Computed values

According to HSE06 ΔSCF on r²SCAN+rVV10 geometries, a surface Zr atom (bonded to 6 O, and to O of the adsorbate; 1.3 Å below the adsorbate-free surface's top heavy atom) beside the adsorbed product of the step O-Hf(NMe2)3* + H2O → O-Hf(NMe2)2(OH)* + HNMe2 (earlier: Hf(NMe2)4 binds at O-H and loses NMe2 as HNMe2) on hydroxylated monoclinic ZrO2(-111), with 4.5 bridging OH per nm² (coverage 0.75 per nm²) (remark: its lab check passed, but had no case like this; the product may have lower forms; less sure, as electrons probably drifted into a level that the hole pulls down; less sure for a transition metal in a compound) has a binding energy offset of the zirconium 3d5/2 photoemission peak from the substrate's own peak of 0.35 eV.